Computed values

We ran PBE0@PBE on SrGaSiH (space group P3m1, no. 156) (under biaxial strain of +2% in the (0001) plane) and found that its calculated E<sub>gap</sub> is 1.2 eV.